Computed values

We ran HSE06 on Sn₂ZnO₂Cl₂ in C2/m, no. 12 and found that its avg. NN distance at the Sn site (3 neighbors) is 2.219 angstrom.